amorphous quaternary In-Ga-Zn-O oxide, In:Ga:Zn = 5:1:3 by atom count by DFT-r2SCAN (remark: a learned potential made the glass; not checked against measurements) → mean electron effective mass 0.205 m_e
amorphous SnO2 by DFT-r2SCAN (remark: a learned potential made the glass; not checked against measurements) → mean electron effective mass 0.231 m_e, electronic dielectric constant 4.26, density 6.41 g/cm³
amorphous InSnO_x with In/Sn = 5/1 (atomic ratio) by DFT-r2SCAN (remark: a learned potential made the glass; not checked against measurements) → mean electron effective mass 0.186 m_e, electronic dielectric constant 4.57, density 6.92 g/cm³